Simulation summary

Bi<sub>3</sub>SbTe<sub>6</sub> (space group R-3m), interstitial argon (Ar<sub>i</sub>), chemically ordered alloy | HSE | nearest-neighbor Ar-Te distance (charge state 0): 3.16 Å